Calculated properties

* monoclinic Al3AsGa3N2P3 in Cm, No. 8: r²SCAN0 computed VBM–CBM gap 1.87 eV
* orthorhombic Br5Fr4Rb in Immm, No. 71, (010) surface plane, 3.6-Å-thick slab: DFT-r2SCAN surface energy γ 0.11 J m⁻²